DFT results

Crystal; Space group; Case; Functional; Volume [Å³/atom]
B1 In1 N1 P1; P3m1; -0.8% biaxial strain in the (0001) plane; PET-MAD-S 1.6+D3(BJ) (machine-learned potential); 13.5